Computed values

AlGaO3 in No. 8 / PBEsol / lattice parameter along the a axis: 5.610 Å / b-axis lattice constant: 9.831 Å / c-axis length: 5.008 Å / ρ: 3.480 g cm⁻³ / mean nearest-neighbor separation: 1.753 Å / conventional unit cell angle β: 90.15 degrees
baddeleyite-type TaNO / r2SCAN / lowest zone-center optical phonon frequency (negative if imaginary): 129.7 cm^-1
ErFe4As12 in No. 204 / PBE / formation energy from the elements: -0.34 eV per atom
HfPtGe in No. 189, at 2 GPa / PBEsol / density of electronic states g(E) within roughly 0.2 eV on either side of the Fermi level: 0.339 states/eV per atom